ordered Hf₀.₇₅Zr₀.₂₅Sb₀.₅As₀.₅ (space group P3̄m1, No. 164), ordered, space group P3̄m1, 20% unlike pairs / PET-MAD-S 1.6 (machine-learned potential) / Voigt–Reuss–Hill shear modulus: 60.59 GPa / isotropic Young's modulus in the Voigt–Reuss–Hill (VRH) scheme: 153.6 GPa / maximum zone-centre vibrational frequency of the computational cell: 261.0 1/cm / ΔE vs. P3m1 order: 0.257 meV/atom / Poisson's ratio (Voigt–Reuss–Hill average): 0.267 / polycrystalline longitudinal elastic wave velocity vl: 4.433 km s⁻¹
BaKAs (space group P6̄2m, No. 189) / r²SCAN / Voigt–Reuss–Hill shear modulus: 14.31 GPa / isotropic Young's modulus in the Voigt–Reuss–Hill (VRH) scheme: 36.57 GPa / elastic constant C11: 44.86 GPa / elastic constant C12: 21.38 GPa / elastic constant C13: 15.02 GPa
PtLuLiGe (space group F4̄3m, No. 216) / optB86b-vdW / Voigt–Reuss–Hill shear modulus: 42.92 GPa / isotropic Young's modulus in the Voigt–Reuss–Hill (VRH) scheme: 113.5 GPa / elastic constant C11: 138.5 GPa / elastic constant C12: 89.87 GPa / elastic constant C44: 62.77 GPa / Poisson's ratio (Voigt–Reuss–Hill average): 0.322
Zn₂Au₂Sr (space group P4/nmm, No. 129) / MACE-MPA-0 (machine-learned potential) / Voigt–Reuss–Hill shear modulus: 12.47 GPa / isotropic Young's modulus in the Voigt–Reuss–Hill (VRH) scheme: 34.84 GPa / elastic constant C11: 82.38 GPa / elastic constant C12: 29.98 GPa / elastic constant C13: 55.12 GPa / elastic constant C33: 67.97 GPa
Lu4Co2Sn5 (space group C2/m) / MACE-MPA-0 (machine-learned potential) / Voigt–Reuss–Hill shear modulus: 36.04 GPa / isotropic Young's modulus in the Voigt–Reuss–Hill (VRH) scheme: 93.23 GPa / Poisson's ratio (Voigt–Reuss–Hill average): 0.293 / polycrystalline longitudinal elastic wave velocity vl: 3.598 km s⁻¹ / transverse acoustic velocity vT in polycrystalline form: 1.946 km s⁻¹ / Debye temperature derived from elastic moduli: 229.4 K
Zn₂PdCuTi₈ (space group I4/mmm, No. 139) / PET-OMAD-S (machine-learned potential) / Voigt–Reuss–Hill shear modulus: 39.36 GPa / isotropic Young's modulus in the Voigt–Reuss–Hill (VRH) scheme: 106.3 GPa / elastic constant C11: 155.4 GPa / elastic constant C12: 82.72 GPa / elastic constant C13: 114.1 GPa / elastic constant C33: 132.8 GPa
SiBi₄Se₇ (space group P3̄m1, No. 164) / BEEF-vdW / Voigt–Reuss–Hill shear modulus: 12.79 GPa / isotropic Young's modulus in the Voigt–Reuss–Hill (VRH) scheme: 31.71 GPa / elastic constant C11: 68.53 GPa / elastic constant C12: 16.90 GPa / elastic constant C13: 8.23 GPa
ZrAl₂SrO₆ (space group P4/mmm, No. 123) / rigid-ion Morse (force field) / Voigt–Reuss–Hill shear modulus: 86.72 GPa / isotropic Young's modulus in the Voigt–Reuss–Hill (VRH) scheme: 228.2 GPa / elastic constant C11: 263.5 GPa / elastic constant C12: 212.3 GPa / elastic constant C13: 142.0 GPa / elastic constant C33: 336.2 GPa
ordered Hf₀.₅Zr₀.₅Co₂ (space group F4̄3m, No. 216) / SevenNet-l3i5 (machine-learned potential) / Voigt–Reuss–Hill shear modulus: 51.74 GPa / isotropic Young's modulus in the Voigt–Reuss–Hill (VRH) scheme: 142.1 GPa / elastic constant C11: 236.5 GPa / elastic constant C12: 161.5 GPa / elastic constant C44: 64.16 GPa / Poisson's ratio (Voigt–Reuss–Hill average): 0.373
BiHfBa₂O₆ (space group P1̄, No. 2) / MACE-MPA-0 (machine-learned potential) (remark: doubtful) / Voigt–Reuss–Hill shear modulus: 54.44 GPa / isotropic Young's modulus in the Voigt–Reuss–Hill (VRH) scheme: 143.1 GPa / Poisson's ratio (Voigt–Reuss–Hill average): 0.314 / polycrystalline longitudinal elastic wave velocity vl: 5.054 km s⁻¹ / transverse acoustic velocity vT in polycrystalline form: 2.632 km s⁻¹ / Debye temperature derived from elastic moduli: 347.8 K
ZnCu₂GeS₃Te (space group P1, No. 1), ordered, space group P1, 42% unlike pairs / PET-OMat-S (machine-learned potential) / Voigt–Reuss–Hill shear modulus: 29.06 GPa / isotropic Young's modulus in the Voigt–Reuss–Hill (VRH) scheme: 75.47 GPa / maximum zone-centre vibrational frequency of the computational cell: 343.3 1/cm / ΔE vs. Cm order: 5.560 meV/atom / Poisson's ratio (Voigt–Reuss–Hill average): 0.299 / polycrystalline longitudinal elastic wave velocity vl: 4.583 km s⁻¹
Ni₃Pd₂PtMn₄ (space group P4mm, No. 99) / MACE-MPA-0 (machine-learned potential) / Voigt–Reuss–Hill shear modulus: 52.83 GPa / isotropic Young's modulus in the Voigt–Reuss–Hill (VRH) scheme: 143.2 GPa / elastic constant C11: 194.5 GPa / elastic constant C12: 140.8 GPa / elastic constant C13: 155.8 GPa / elastic constant C33: 184.4 GPa